First-principles data

| Compound | Space group | Case | Method | Remark | Result |
|---|---|---|---|---|---|
| Zr<sub>4</sub>NiGa | P4/mcc | (101)-oriented surface, slab thickness = 4.1 Å | r2SCAN | - | average nearest-neighbor distance ⟨d<sub>NN</sub>⟩ 2.625 Å; separation of the film's two opposite outermost atomic planes 2.516 Å; closest atom–atom distance 2.382 Å |
| InGaAlN<sub>3</sub> | Cc | Cd substitutional on In, 1/6 substitution | HSEsol | doubtful: the k-mesh, or the interpolation on it, may be too coarse | theoretical occupied-unoccupied gap 0.000 eV |
| Ge2SiC | Pm | neutral Ge vacancy (site 2 of 6), 24-atom cell | PBEsol | - | electronic density of states near the Fermi level (within about 0.4 eV) 0.169 states/eV per atom |
| Pb6S5 | C2/m | - | r2SCAN | - | wavenumber of the lowest-lying optical phonon at the Brillouin zone centre (negative if imaginary) -59.72 cm-1 |
| ordered AgBTe<sub>0.25</sub>S<sub>0.25</sub>Se<sub>1.5</sub> | P1 | - | LDA | doubtful | hole eff. mass (directional harmonic avg.) 0.330 m_e |
| Pd3Sb2 | Ibam | neutral Pd interstitial, 30-atom cell, Pd-rich | HSE06 | doubtful: it includes the strain energy of another functional's geometry | ΔE<sub>f</sub> 0.04 eV |
| Ru<sub>2</sub>Co<sub>4</sub>Cu | P3m1 | - | PET-OMat-S (machine-learned potential) | - | formation energy from the elements 0.13 eV/atom |
| BaPbAlBiO6 | F-43m | - | SevenNet-l3i5 (machine-learned potential) | - | cell volume per atom 13.6 Å³ per atom |
| CaRh<sub>2</sub>P<sub>2</sub> | I4/mmm | - | HSEsol | - | electronic density of states near the Fermi level (within about 0.4 eV) 0.385 states/eV per atom |
| InSbSe3 | - | neutral Sb-on-In antisite in a sheet, 35-atom cell, from the pure elements | PBEsol | - | ΔE<sub>f</sub> 0.61 eV |
| CrN | I4/m | - | SG4 | - | electronic density of states near the Fermi level (within about 0.4 eV) 0.718 states/eV per atom |
| AgGa6Sn | P4/mmm | neutral Ga-on-Ag antisite, 32-atom cell | HSE06 | doubtful | electronic density of states near the Fermi level (within about 0.4 eV) 0.321 states/eV per atom |
| Ti<sub>3</sub>CN<sub>2</sub> | Cmcm | (110)-oriented surface, slab thickness = 8.0 Å | PBEsol | - | workfunction 3.72 eV |
| PdNi7Ge2Si6 | Pm | neutral Ni vacancy (next to 2 Ni, 2 Pd and 6 Si), 32-atom cell | SG4 | - | electronic density of states near the Fermi level (within about 0.4 eV) 0.315 states/eV per atom |
| AgSn<sub>4</sub>Se<sub>5</sub> | I4/m | (100)-oriented surface, slab thickness = 9.2 Å | r2SCAN | - | workfunction 4.65 eV |
| Y4AsP2Se | P2/m | Te substituting for Se, 1 in 4 | HSE06 | - | energy of substitution 1.19 eV |